Calculations on ordered PtGe$_{0.5}$Si$_{0.5}$ (Pmn2$_{1}$) (-1% (010) biaxial strain) with PW91 (remark: doubtful: it includes the strain energy of another functional's geometry) yield a total energy per atom referenced to zero strain of 7.501 meV/atom.
With PBEsol, we obtain for LaPd$_{2}$ (P6/mmm) (+2% (0001) biaxial strain) (remark: doubtful) a total energy per atom referenced to zero strain of 9.579 meV/atom.